Simulation summary

With HSE06, we obtain for the Ta10W(100) surface in #12 (film thickness 5.8 Å) a calculated electronic band gap of 0.00 eV. With HSE06, we obtain for the BaNiRuGe2(100) surface in #119 (film thickness 6.1 Å) a calculated electronic band gap of 0.00 eV. Calculations on the SrSnTeO6(11-20) surface in #149 (film thickness 5.3 Å) with r2SCAN yield a calculated electronic band gap of 2.52 eV. Calculations on the Zr2PdGe2(100) surface in #127 (film thickness 13.2 Å) with HSE06 yield a calculated electronic band gap of 0.00 eV. With HISS, we obtain for the (111) surface of Mg2Sc6N in Fm-3m (20.9 Å film) a calculated electronic band gap of 0.00 eV. Calculations on TaMo3 in Immm with PBEsol yield a calculated electronic band gap of 0.00 eV. When InS (orthorhombic, Pnnm) is measured, the band gap is 1.9 eV. With evGW0@PBEsol, we obtain for indium monosulfide in #166 a calculated electronic band gap of 1.73 eV. Calculations on a (001)-cut slab of Sc6Ag5Sn (t_film ≈ 7 Å, surface ∥ parent {110}_cubic, outermost Ag → Cd) with WC yield a calculated electronic band gap of 0.00 eV. With r2SCAN, we obtain for the (100) surface of PdAl3 in Pnma (6.7 Å film) a calculated electronic band gap of 0.00 eV. With HISS, we obtain for La2CoSi in #160 a calculated electronic band gap of 0.00 eV. Calculations on the Nb8Ru(101) surface in #139 (film thickness 12.3 Å) with HSE06 yield a calculated electronic band gap of 0.00 eV. Calculations on RuZn4 in #87 with rev-vdW-DF2 yield a calculated electronic band gap of 0.00 eV. Calculations on the Mg5In2Ga(100) surface in #139 (film thickness 11.1 Å) with r2SCAN yield a calculated electronic band gap of 0.00 eV. With PBEsol, we obtain for a (100)-cut slab of Ti2WB2 (≈9-Å-thick layer with the outermost Ti substituted by Sc, indices in the ordered crystal's lattice basis) a calculated electronic band gap of 0.00 eV. With vdW-DF3-opt2, we obtain for the (001) surface of Rh2Zn in I4/mmm (21.9 Å film) a calculated electronic band gap of 0.00 eV. Calculations on the YRhAu2(100) surface in #119 (film thickness 12.5 Å) with HSE06 yield a calculated electronic band gap of 0.00 eV.